Calculated properties

A surface Mg atom (bonded to 5 O; 1.1 Å below the adsorbate-free surface's top heavy atom) beside intact adsorbed SiH2Cl2 on hydroxylated MgO(111) substrate with 13.1 × 10¹⁴ bridging OH groups/cm² (surface coverage 1.09 nm⁻²) was studied in PBEsol ΔSCF on r²SCAN+rVV10 geometries (remark: its lab check passed, but had no case like this; its calibration, in a metal, may not carry over; at best metastable, as a reacted form is lower; a bond of the surface opens), where its Mg 2p3/2 BE (vs. E_vac of the adsorbate-free surface, one-point calibration to experiment) equals 51.71 eV.